Computed values

| formula | space group | functional | result |
|---|---|---|---|
| cubic Mo6PtAl | Pm-3 | PET-OMat-S (machine-learned potential) | shear modulus (Hill average) 87.93 GPa; Young's modulus (Hill average) 232.6 GPa; elastic constant C11 370.2 GPa; elastic constant C12 143.1 GPa; elastic constant C44 74.05 GPa |
| tetragonal Fe3Co2Pt7 | P-4m2 | EAM (force field) | shear modulus (Hill average) 68.08 GPa; Young's modulus (Hill average) 186.7 GPa; elastic constant C11 300.7 GPa; elastic constant C12 215.5 GPa; elastic constant C13 213.9 GPa; elastic constant C33 290.0 GPa |
| hexagonal MgTaHg6 | P-6m2 | PET-OMat-S (machine-learned potential) | shear modulus (Hill average) 15.48 GPa; Young's modulus (Hill average) 43.01 GPa; elastic constant C11 80.57 GPa; elastic constant C12 57.03 GPa; elastic constant C13 49.90 GPa; elastic constant C33 113.8 GPa |
| orthorhombic CdZnSiO4 | Imma | MACE-MPA-0 (machine-learned potential) | shear modulus (Hill average) 53.07 GPa; Young's modulus (Hill average) 139.2 GPa |